Compound & Symmetry & Case & Theory & WF [eV] \\
\hline
HfTi2Al2 & P4/mbm & (100) surface, 11.1 Å film & optB88-vdW & 4.08 \\
MnPtCuAl & - & slab model of the (110) surface, thickness ≈ 11 Å & HISS & 4.60 \\